DFT results

| compound | symmetry | functional | result |
|---|---|---|---|
| Fe₇Mn | I4/mmm | DFT (r2SCAN) | ρλ figure of merit along the worst transport axis 12.2 ×10⁻¹⁶ Ω m²; degree of spin polarization of the current 56 % |
| La6Ir3As | P21/m | DFT (r2SCAN) | ρλ figure of merit along the worst transport axis 62.2 ×10⁻¹⁶ Ω m² |